Simulation summary

With r2SCAN, we obtain for He$_{i}^{0}$ in tetragonal Cs$_3$PdH$_5$ (P4/mbm, #127) (cell size N$_{atoms}$ = 36) a calculated largest spacing between adjacent energy levels near the Fermi level of 2.574 eV and a calculated energy separation between the highest filled and lowest empty states of 2.574 eV.
Calculations on C$_{i}^{0}$ in tetragonal Cu$_3$AsTe$_4$ (I$\bar{4}$2m, #121) (32 atoms per supercell, pure elements as reference) with PBEsol yield an E$_f$ of 3.3 eV.
With r²SCAN+SOC, we obtain for Nb$_{Mo}^{0}$ (site 1 of 5) in monoclinic Nb$_3$Mo$_5$CN$_7$ (Pm, #6) (32 atoms per supercell, pure elements as reference) (remark: doubtful: it includes the strain energy of another functional's geometry) an E$_f$ of -1.5 eV.
Calculations on Sb$_{Hg}$ in monoclinic In$_4$HgSeTe$_2$ (P2/m, #10) (substitution level 1/4) with optB86b-vdW yield a near-Fermi-level density of states (DOS, window half-width ≈ 0.4 eV) of 0.380 states/eV per atom.
With PET-MAD-S 1.6+D3(BJ) (machine-learned potential), we obtain for In2TeS (Pmn21) a V/N of 28 Å³/atom.
Calculations on a (11$\bar{2}$0)-oriented surface of trigonal BaTa$_2$O$_6$ (barium metatantalate) (P$\bar{3}$1m, #162) (slab thickness = 8.0 Å) with PBEsol yield an electron affinity (EA) of 3.5 eV.
Experimentally, TiS2 (P-3m1) has a band gap of 0.3 eV (CdI2 type, single crystal). Calculations on 1T-TiS2 (P-3m1) with HSE06+D3(BJ) yield a calculated largest spacing between adjacent energy levels near the Fermi level of 0.422 eV and a calculated energy separation between the highest filled and lowest empty states of 0.422 eV.
With sX-LDA, we obtain for a two-dimensional (2D) nanosheet of monoclinic ordered PtS$_{1.5}$Se$_{0.5}$ (P2$_1$/m, #11) (2L) a calculated bandgap of 1.0 eV.
Calculations on Pb$_{Bi}$ in tetragonal YZrBi (I4/mmm, #139) (substitution level 1/10) with vdW-DF3-opt2 (remark: doubtful: it includes the strain energy of another functional's geometry) yield an energy of substitution of 0.5 eV.
Calculations on triclinic Sb$_4$Te$_4$Se$_3$S (P1, #1) with HSE06 (remark: doubtful: this method may have relaxed the cell to another structure than the given one) yield a V/N of 33 Å³/atom.
With rVV10, we obtain for As$_{Se}$ in monoclinic ordered PdSe$_{0.5}$S$_{1.5}$ (P2$_1$, #4) (substitution level 1/4) an energy of substitution of -0.1 eV.
With LDA, we obtain for Cl substituting for F (2-fold site) in a sheet of PtOF2 (1 in 16) (remark: doubtful) a VBM depth below vacuum of 8.2 eV.